DFT results

1. beta-tridymite SiO2 in No. 194, +0.75% [11-20]/[0001] shear strain: PBEsol+D3 energy relative to the unstrained cell 0.128 meV/atom, shear stress 0.317 GPa
2. tetragonal copper gold gallium selenide Cu2AuGaSe4 in No. 121, ε_biax = +2% in the (100) plane: PBEsol energy relative to the unstrained cell 1.303 meV/atom, mean in-plane stress, positive in tension 0.595 GPa
3. Ti2CuAl2 in R3m, -1% uniaxial strain along [0001]: PET-OMAD-S (machine-learned potential) energy relative to the unstrained cell 0.866 meV/atom, uniaxial stress, positive in tension -1.805 GPa
4. tetragonal silver zinc niobium oxide AgZnNbO4 in No. 82, ε_biax = +1.5% in the (001) plane: r²SCAN energy relative to the unstrained cell 0.533 meV/atom, mean in-plane stress, positive in tension 0.439 GPa
5. monoclinic Zr4Pt4SnGeSi2 in No. 6, ε = +2.4% along [001], all other strain components zero: PET-OMAD-S (machine-learned potential) energy relative to the unstrained cell 7.930 meV/atom, uniaxial stress, positive in tension 5.329 GPa
6. triclinic CsB3S5 in No. 1, -3% [100] uniaxial strain: r²SCAN energy relative to the unstrained cell 3.914 meV/atom, uniaxial stress, positive in tension -1.687 GPa
7. cubic TiS2 in No. 227, -1.6% [001] uniaxial strain: r²SCAN energy relative to the unstrained cell 1.124 meV/atom, uniaxial stress, positive in tension -1.006 GPa
8. Au4Cu3In in I4/mmm, +2.4% uniaxial strain along [100]: r²SCAN (remark: doubtful) energy relative to the unstrained cell -0.140 meV/atom
9. orthorhombic Ta-Rh compound Ta5Rh in No. 65, ε = +3% along [100], all other strain components zero: BEEF-vdW energy relative to the unstrained cell 12.71 meV/atom, uniaxial stress, positive in tension 7.761 GPa
10. tetragonal indium gallium nitride In4GaN5 in No. 87, -0.8% [100] uniaxial strain: GFN1-xTB (tight binding) energy relative to the unstrained cell 0.560 meV/atom, uniaxial stress, positive in tension -1.704 GPa
11. tetragonal niobium arsenide NbAs in No. 109, +0.75% [100]/[001] shear strain: PBEsol energy relative to the unstrained cell 0.146 meV/atom, shear stress 0.479 GPa
12. rhombohedral Sc-Pd-Ag-In compound Sc4Pd2AgIn in No. 166, ε_biax = -1% in the (11-20) plane: PET-OMat-S (machine-learned potential) energy relative to the unstrained cell 1.593 meV/atom, mean in-plane stress, positive in tension -1.314 GPa